ordered InTe₀.₅Se₀.₅ in No. 166, Cl_Se, 1/7 substitution by PBEsol => mean density of states in a window of roughly ±0.4 eV centred on EF 0.469 states/eV per atom
Pt4S3Se3Te2 in P1, As substituting for Te (site 1 of 2), 1 in 4 by vdW-DF => mean density of states in a window of roughly ±0.4 eV centred on EF 0.308 states/eV per atom
La₂AsSe in No. 141, Sb_As, 1/8 substitution by PBEsol => mean density of states in a window of roughly ±0.4 eV centred on EF 0.431 states/eV per atom
CaYPd6 in P4/mmm by PBEsol => mean density of states in a window of roughly ±0.4 eV centred on EF 0.775 states/eV per atom
intermetallic MnPd₁₄Ag in No. 123, neutral Ag_Pd (site 2 of 5), calculated in a cell of 32 atoms by r2SCAN+rVV10 => mean density of states in a window of roughly ±0.4 eV centred on EF 1.035 states/eV per atom, spin polarization P close to the Fermi level -19.73 %, cell spin magnetic moment 16.29 μB, max. atomic spin moment ms 4.297 μB
intermetallic LaCo₂ in No. 191, Lu_La, 1/8 substitution by LDA => mean density of states in a window of roughly ±0.4 eV centred on EF 1.092 states/eV per atom, spin polarization P close to the Fermi level -48.16 %, cell spin magnetic moment 9.637 μB, max. atomic spin moment ms 0.702 μB
intermetallic V₃Mo₈ in No. 12, Ti_V (site 2 of 2), 1/9 substitution by HSE06 => mean density of states in a window of roughly ±0.4 eV centred on EF 0.449 states/eV per atom
intermetallic CaPd₄Ga₂Al in No. 166, neutral V_Pd (14-fold site), calculated in a cell of 32 atoms by HSE06 => mean density of states in a window of roughly ±0.4 eV centred on EF 0.285 states/eV per atom
Ga₂Al₆N₇P in No. 156, Pb_Al (site 6 of 6), 1/18 substitution by PBEsol => mean density of states in a window of roughly ±0.4 eV centred on EF 0.055 states/eV per atom
Hf2TaRu in P4/mmm by r²SCAN => mean density of states in a window of roughly ±0.4 eV centred on EF 0.820 states/eV per atom
Ti3TaGe2Si6 in C222 by PBEsol => mean density of states in a window of roughly ±0.4 eV centred on EF 0.283 states/eV per atom
intermetallic HfRh₄Zn₂Al in No. 123, Ag_Rh, 1/16 substitution by BEEF-vdW => mean density of states in a window of roughly ±0.4 eV centred on EF 0.234 states/eV per atom
delta-Pd₂Al₃, Li_Pd, 1/18 substitution by HISS => mean density of states in a window of roughly ±0.4 eV centred on EF 0.200 states/eV per atom
Sc₃As₂Te in No. 194 by LDA => mean density of states in a window of roughly ±0.4 eV centred on EF 0.309 states/eV per atom
Sc₅CSe₄ in No. 87, Br_Se, 1/12 substitution by GAM => mean density of states in a window of roughly ±0.4 eV centred on EF 0.509 states/eV per atom
intermetallic Au₂Cu₂Sn in No. 107, Cd_Au (10-fold site), 1/10 substitution by HSE06 => mean density of states in a window of roughly ±0.4 eV centred on EF 0.244 states/eV per atom